According to PBE0+D4, Na4AgF3Br2 (#71) has a calculated lowest direct band-gap energy E_dir of 3.705 eV.

At the PBE0@PBE level, GaAlSb2 (#160) (-4.5% uniaxial strain along [11-20]) shows a calculated bandgap of 1.38 eV.

According to PBE+D3(BJ), BiSbSe2Br2 (#11) has a reciprocal of the direction-averaged inverse hole effective mass of 0.677 m0.

According to SCAN, SnSi4C3Ge2 (#119) has a calculated bandgap of 0.00 eV.

At the r²SCAN level, β-SrSi2 (I41/amd) (+1.2% uniaxial strain along [001]) shows an a-axis length of 4.434 Å, a lattice constant c of 13.98 Å, a ρ of 3.474 g/cm^3, an average nearest-neighbor distance ⟨d_NN⟩ of 2.625 Å, a shortest Si nearest-neighbour distance of 2.329 Å and a longest center-to-vertex distance in the Si coordination polyhedron of 2.506 Å. Experiment gives SrSi2 (α-ThSi2 type, I41/amd) a = 4.438, c = 13.83 Å (high-pressure high-temperature synthesised form, X-ray diffraction) and a density of 3.51 g/cm³ (high-pressure high-temperature synthesised form, X-ray diffraction).

At the MACE-MPA-0 (machine-learned potential) level, InAl3P3As (#25) shows a formation energy per atom of -0.48 eV/atom.

At the GGA-PBE level, cubic perovskite LaTiO3 shows a N(E) within ~0.2 eV of E_F of 0.417 states/eV per atom.

According to GGA-PBE, WO3 (#113) (-0.75% biaxial strain in the (001) plane) has a strain energy of 1.074 meV per atom and a mean in-plane stress (negative in compression) of -1.575 GPa.

According to PBE+D3(BJ), TiTaTe4 (#164) (-1.5% uniaxial strain along [11-20]) has an average transverse strain of 0.381 %.

According to MACE-MPA-0+D3(BJ) (machine-learned potential), GaAl6Sb7 (R3m) has a mean atomic volume of 28.9 Å³ per atom.

At the DFT-LDA level, GaAlAsSb (#156) (+1.6% biaxial strain in the (0001) plane) shows a strain energy of 5.821 meV per atom and a mean in-plane stress (negative in compression) of 2.266 GPa.

According to r²SCAN, half-Heusler LiInGe (#216) has a calculated bandgap of 0.00 eV.